PBEsol predicts that C1 Cu1 P1 S1 (Pm) has a configurational energy relative to the ordered R3m structure containing 40% unlike pairs of -62.38 meV/atom.